First-principles data

HSE06 run on Rh₂NiZn₄ intermetallic (space group #139), Au(Zn), on 1 of 16 sublattice sites (remark: doubtful: it includes the strain energy of another functional's geometry) finished: substitution energy = 1.32 eV
MS0 run on Ba2CdSe3 (space group Pnma), Bi substituting for Cd, 1 in 8 (remark: doubtful: it includes the strain energy of another functional's geometry) finished: substitution energy = 2.34 eV
BLYP run on FePd3 (space group I4/mmm), (100) surface, 7.7 Å film finished: work function = 4.37 eV
PET-OMat-S (machine-learned potential) run on Sr₂Ca₂MgIn₃ intermetallic (space group #160) finished: bulk modulus = 29 GPa
PBEsol run on orthorhombic magnesium germanium nitride (space group #33), Ta(Ge), on 1 of 8 sublattice sites finished: net spin moment of the cell = 0.925 μB, largest spin moment on one atom = 0.413 μB
PBEsol run on VCuAl intermetallic (space group #129), (100) surface, 7.6 Å thin film finished: surface energy = 2.25 J/m²
HSE06 run on TiTa₂NbMo₄ intermetallic (space group #166), (112̄0) surface, 4.5 Å thin film (remark: doubtful: it includes the strain energy of another functional's geometry) finished: surface energy = 2.84 J/m²
PBEsol run on CuZn₂Al intermetallic (space group #139), (100) surface, 5.6 Å thin film finished: work function = 4.52 eV
BLYP run on Ti₃C (titanium carbide) (space group #71), (100) surface, 9.1 Å thin film finished: density of states within about 0.2 eV of the Fermi level = 0.941 states/eV per atom
r2SCAN+SOC run on rutile tin dioxide (space group #136), (101) surface, 13.3 Å thin film (remark: doubtful: it includes the strain energy of another functional's geometry) finished: surface energy = 1.74 J/m²
PBEsol run on CaCo₂Si₂ (calcium cobalt silicide) (space group #139), (100) surface, 7.7 Å thin film finished: work function = 4.15 eV
HISS run on As2 In1 Pd7 Sb2 (space group #12), Ga(As), on 1 of 8 sublattice sites finished: density of states within about 0.4 eV of the Fermi level = 0.272 states/eV per atom
r2SCAN+D3(BJ) run on Bi5SbSe2Te7 (space group P1), neutral Bi-on-Te antisite (site 6 of 7), 30-atom cell, from the pure elements finished: defect formation energy = 1.38 eV
HSE06 run on In₃Ga₂N₅ (indium gallium nitride) (space group #119), Al(Ga), on 1 of 10 sublattice sites finished: calculated widest gap near the Fermi level = 1.196 eV, calculated gap between filled and empty levels = 1.196 eV
r²SCAN run on PuOF (plutonium oxyfluoride) (space group #129), (100) surface, 5.9 Å thin film (remark: doubtful: it includes the strain energy of another functional's geometry) finished: surface energy = 0.77 J/m²
HSE06 run on cubic CaZrF6 (space group Fm-3m), (001) surface, 12.8 Å film finished: calculated smallest direct gap = 8.880 eV
PBEsol run on Cd₃HgTe₄ (cadmium mercury telluride) (space group #115), Se(Te) (next to 2 Cd and 2 Hg), 6.25% Se doping finished: calculated widest gap near the Fermi level = 0.206 eV, calculated gap between filled and empty levels = 0.206 eV [lab value: Cd0.75Hg0.25Te (alloy, F-43m): optical gap = 1.15 eV (film, electrodeposited as x = 0.72, annealed at 300 C with Hg loss, optical absorption)]
PBEsol run on ZrNb₂WN₄ (zirconium niobium tungsten nitride) (space group #156) finished: lowest optical phonon at the zone centre (negative if imaginary) = 90.09 cm⁻¹
r²SCAN run on YCu₄Ga intermetallic (space group #65) finished: density of states within about 0.4 eV of the Fermi level = 0.457 states/eV per atom
PBEsol+D3(BJ) run on BaAgIn₆ intermetallic (space group #123) finished: density of states within about 0.4 eV of the Fermi level = 0.337 states/eV per atom
BEEF-vdW run on Sc2Cu2In (space group P4/mbm), (101) surface, 12.3 Å film (remark: doubtful: it includes the strain energy of another functional's geometry) finished: surface energy = 1.39 J/m²
r²SCAN run on Mg1 Pb2 S2 Se1 (space group #164), neutral Se(Pb), 24-atom supercell finished: calculated widest gap near the Fermi level = 0.732 eV, calculated gap between filled and empty levels = 0.732 eV
r2SCAN+D3(BJ)-ATM run on Mg₂CdHg₄Te₇ (magnesium cadmium mercury telluride) (space group #8) finished: calculated widest gap near the Fermi level = 0.208 eV, calculated gap between filled and empty levels = 0.208 eV
rMS-RPBEl run on FeRh₄Si₂ (iron rhodium silicide) (space group #166), (101̄1) surface, 6.9 Å thin film finished: density of states within about 0.2 eV of the Fermi level = 0.496 states/eV per atom, spin polarisation near the Fermi level = -6.27 %, largest spin moment on one atom = 3.177 μB